Computed values

Task: estimate the LAK on r2SCAN geometries result for an O atom (bonded to 2 In and 1 Ga; 3.87 Å from the defect) at an O vacancy holding one H (charge -1; as H on metal; the missing O was bonded to 2 In and 2 Ga; nearest metals In at 1.9 Å, Ga at 2.1 Å, In at 2.2 Å, Ga at 2.3 Å and Ga at 3.4 Å) in amorphous In-Ga oxide (In:Ga = 2:1) (remark: such values missed their lab check; a learned potential made the glass; it may ionize in a larger cell; metals trap two of the electrons, and in HSE06 such forms are almost never as stable as charge +1; includes a lasting rearrangement of the glass).
Answer: ¹⁷O QCC (C_Q) 1.92 MHz

Task: estimate the DFT-r2SCAN result for an O atom (bonded to 2 In and 1 Ga; 3.81 Å from the defect) at interstitial H (charge -1; as a hydroxyl; nearest metals Ga at 2.3 Å, Ga at 2.5 Å, In at 2.5 Å, Ga at 2.9 Å and In at 3.0 Å) in a-InGaO (In:Ga = 1:2) (remark: such values missed their lab check; a learned potential made the glass; metals trap two of the electrons, and in HSE06 such forms are almost never as stable as charge +1; includes a lasting rearrangement of the glass).
Answer: ¹⁷O QCC (C_Q) 3.77 MHz and EFG asymmetry parameter η 0.72

Task: estimate the HSE06 on r2SCAN geometries result for an O atom (bonded to 1 In, 1 Ga and 2 Zn at 1.93 to 2.13 Å) in non-crystalline In–Ga–Zn oxide with [In]:[Ga]:[Zn] = 2:1:3 (defect-free, quenched sample 3) (remark: such values missed their lab check; a learned potential made the glass).
Answer: ¹⁷O QCC (C_Q) 1.90 MHz

Task: estimate the LAK on r2SCAN geometries result for an O atom (bonded to 2 Ga and 1 Zn; 3.54 Å from the defect) at an O vacancy (charge +2; the missing O was bonded to 4 Zn; nearest metals Zn at 1.9 Å, Zn at 2.1 Å, Zn at 2.4 Å, Zn at 3.0 Å and Zn at 3.3 Å) in a-GaZnO (Ga:Zn = 1:2) (remark: such values missed their lab check; a learned potential made the glass).
Answer: ¹⁷O QCC (C_Q) 3.96 MHz

Q: What does DFT-r2SCAN give for an O atom (bonded to 3 In at 2.09 to 2.10 Å) in a-InGaO (In:Ga = 3:1) (defect-free, quenched sample 7) (remark: such values missed their lab check; a learned potential made the glass)?
A: The ¹⁷O QCC (C_Q) is 3.65 MHz and the EFG asymmetry parameter η is 0.84.

Task: estimate the DFT-r2SCAN result for an O atom (bonded to 1 In and 2 Ga; 3.20 Å from the defect) at an O vacancy (charge 0; the missing O was bonded to 1 In and 2 Ga; nearest metals Ga at 1.3 Å, Ga at 1.8 Å, In at 2.4 Å, Ga at 3.3 Å and Ga at 3.6 Å) in a-InGaO (In:Ga = 1:5) (remark: such values missed their lab check; a learned potential made the glass).
Answer: ¹⁷O QCC (C_Q) 4.99 MHz and EFG asymmetry parameter η 0.21

Task: estimate the HSE06 on r2SCAN geometries result for an O atom (bonded to 2 Ga and 1 Zn; 2.92 Å from the defect) at an O vacancy (charge 0; the missing O was bonded to 1 In, 1 Ga and 1 Zn; nearest metals Ga at 1.6 Å, Zn at 1.6 Å, In at 1.9 Å, Ga at 3.5 Å and Ga at 3.6 Å) in amorphous InGaZnO4 generated with a cooling rate of 3 K/ps (remark: such values missed their lab check; a learned potential made the glass).
Answer: ¹⁷O QCC (C_Q) 5.32 MHz

Q: What does HSE06 on r2SCAN geometries give for an O atom (bonded to 2 Ga and 1 Zn; 3.57 Å from the defect) at interstitial H (charge +1; as a hydroxyl; nearest metals Ga at 2.4 Å, Zn at 2.5 Å, Ga at 2.5 Å, Ga at 2.6 Å and Zn at 3.3 Å) in a-GaZnO (Ga:Zn = 2:1) (remark: such values missed their lab check; a learned potential made the glass)?
A: The ¹⁷O QCC (C_Q) is 5.63 MHz.

Task: estimate the LAK on r2SCAN geometries result for an O atom (bonded to 4 Zn; 3.74 Å from the defect) at an O vacancy (charge +2; the missing O was bonded to 1 Ga and 2 Zn; nearest metals Ga at 2.4 Å, Zn at 2.7 Å, Zn at 2.7 Å, Zn at 2.7 Å and Zn at 2.8 Å) in a-GaZnO (Ga:Zn = 1:5) (remark: such values missed their lab check; a learned potential made the glass).
Answer: ¹⁷O QCC (C_Q) 1.41 MHz

Q: What does HSE06 on r2SCAN geometries give for an O atom (bonded to 4 In at 2.10 to 2.42 Å) in a-InZnO (In:Zn = 5:1) (defect-free, quenched sample 5) (remark: such values missed their lab check; a learned potential made the glass)?
A: The ¹⁷O QCC (C_Q) is 2.61 MHz.

Task: estimate the HSE06 on r2SCAN geometries result for an O atom (bonded to 3 In and 1 Zn; 3.36 Å from the defect) at an O vacancy holding one H (charge +1; as H on metal; the missing O was bonded to 4 In; nearest metals In at 2.0 Å, In at 2.5 Å, In at 2.6 Å, In at 3.4 Å and In at 4.2 Å) in non-crystalline In–Ga–Zn oxide with [In]:[Ga]:[Zn] = 10:1:1 (remark: such values missed their lab check; a learned potential made the glass).
Answer: ¹⁷O QCC (C_Q) 3.23 MHz

Task: estimate the DFT-r2SCAN result for an O atom (bonded to 3 Ga; 3.00 Å from the defect) at an O vacancy with one H 2.4 Å away (charge -1; as H on metal; the missing O was bonded to 3 Ga; the metals nearest to the vacant site are Ga at 1.5 Å, Ga at 1.7 Å, Ga at 2.1 Å, Ga at 3.1 Å and Zn at 3.4 Å) in a-GaZnO (Ga:Zn = 5:1) (remark: such values missed their lab check; a learned potential made the glass; metals trap two of the electrons).
Answer: ¹⁷O QCC (C_Q) 5.18 MHz and EFG asymmetry parameter η 0.17

Q: What does LAK on r2SCAN geometries give for an O atom (bonded to 2 In and 1 Ga; 4.00 Å from the defect) at an O vacancy (charge 0; the missing O was bonded to 1 In and 2 Ga; nearest metals Ga at 1.3 Å, In at 1.9 Å, Ga at 2.0 Å, Zn at 3.3 Å and Ga at 3.4 Å) in non-crystalline In–Ga–Zn oxide with [In]:[Ga]:[Zn] = 1:4:1 (remark: such values missed their lab check; a learned potential made the glass)?
A: The ¹⁷O QCC (C_Q) is 5.52 MHz.

Task: estimate the HSE06 on r2SCAN geometries result for an O atom (bonded to 3 Ga; 2.78 Å from the defect) at an O vacancy holding two H (charge 0; as two H on metals; the missing O was bonded to 3 Ga; nearest metals Ga at 1.8 Å, Ga at 1.9 Å, Ga at 2.0 Å, Ga at 2.8 Å and Ga at 3.2 Å) in amorphous Ga2O3 (remark: such values missed their lab check; a learned potential made the glass).
Answer: ¹⁷O QCC (C_Q) 5.56 MHz

Q: What does HSE06 on r2SCAN geometries give for an O atom (bonded to 3 In and 1 Ga; to 2 In and 1 Ga without the defect; 2.78 Å from the defect) at an O vacancy holding one H (charge -1; as H on metal; the missing O was bonded to 2 In, 1 Ga and 1 Zn; nearest metals Ga at 1.6 Å, In at 2.1 Å, In at 2.2 Å, Zn at 2.9 Å and Zn at 3.0 Å) in non-crystalline In–Ga–Zn oxide with [In]:[Ga]:[Zn] = 3:2:1 (remark: such values missed their lab check; a learned potential made the glass; it may ionize in a larger cell; metals trap two of the electrons, and in HSE06 such forms are almost never as stable as charge +1; the sign means little, as η is near 1)?
A: The ¹⁷O QCC (C_Q) is -1.92 MHz.

Q: What does HSE06 on r2SCAN geometries give for an O atom (bonded to 1 Ga and 2 Zn at 1.86 to 1.94 Å) in amorphous Ga-Zn oxide (Ga:Zn = 1:1) (defect-free, quenched sample 8) (remark: such values missed their lab check; a learned potential made the glass)?
A: The ¹⁷O QCC (C_Q) is 3.68 MHz.